Simulation summary

time-dependent LDA run on Al3BS6 [No. 1] finished: TDDFT principal electron energy-loss peak position = 19.1 eV
time-dependent LDA run on Nb2B3 [Cmcm] finished: TDDFT principal electron energy-loss peak position = 23.9 eV
time-dependent LDA run on LiBaCl3 [Pm-3m] finished: TDDFT principal electron energy-loss peak position = 24.0 eV
time-dependent LDA run on OsAl2 [No. 139] finished: TDDFT principal electron energy-loss peak position = 20.5 eV
time-dependent LDA run on Cs2MoBr6 [No. 139] finished: TDDFT principal electron energy-loss peak position = 20.6 eV
time-dependent LDA run on MoSi2-type FeAl2 [I4/mmm] finished: TDDFT principal electron energy-loss peak position = 18.8 eV
time-dependent LDA run on MgRh6B4 [P-6m2] finished: TDDFT principal electron energy-loss peak position = 27.5 eV
time-dependent r2SCAN run on RuRh2Be [No. 123] finished: TDDFT principal electron energy-loss peak position = 29.8 eV
time-dependent LDA run on Os2Rh [No. 63] finished: TDDFT principal electron energy-loss peak position = 31.7 eV
time-dependent r2SCAN run on NbIrSi [No. 62] finished: TDDFT principal electron energy-loss peak position = 23.2 eV
time-dependent r2SCAN run on Co8S9Cl60 [No. 5] finished: TDDFT principal electron energy-loss peak position = 23.5 eV
time-dependent LDA run on W2Os5BeB2 [No. 127] finished: TDDFT principal electron energy-loss peak position = 28.5 eV
time-dependent LDA run on Cs2AgCeCl6 [No. 225] finished: TDDFT principal electron energy-loss peak position = 22.6 eV
time-dependent LDA run on Cs2NaBiCl6 [No. 225] finished: TDDFT principal electron energy-loss peak position = 20.0 eV
time-dependent r2SCAN run on URu3B [No. 221] finished: TDDFT principal electron energy-loss peak position = 30.8 eV
time-dependent LDA run on MoC [No. 109] finished: TDDFT principal electron energy-loss peak position = 27.4 eV
time-dependent LDA run on Ba2PaS6 [I-4m2] finished: TDDFT principal electron energy-loss peak position = 23.2 eV
time-dependent LDA run on AcHS [No. 129] finished: TDDFT principal electron energy-loss peak position = 25.4 eV
time-dependent r2SCAN run on Nb3Ru5B2 [No. 127] finished: TDDFT principal electron energy-loss peak position = 25.5 eV
time-dependent LDA run on Mo4Rh3B4 [No. 69] finished: TDDFT principal electron energy-loss peak position = 25.8 eV
time-dependent r2SCAN run on W2ReOs4BeB2 [P4/mbm] finished: TDDFT principal electron energy-loss peak position = 28.4 eV
time-dependent r2SCAN run on Os2Pt [No. 166] finished: TDDFT principal electron energy-loss peak position = 32.8 eV
time-dependent LDA run on KS2Cl7 [P-1] finished: TDDFT principal electron energy-loss peak position = 22.2 eV
time-dependent LDA run on EuCl9 [No. 1] finished: TDDFT principal electron energy-loss peak position = 21.5 eV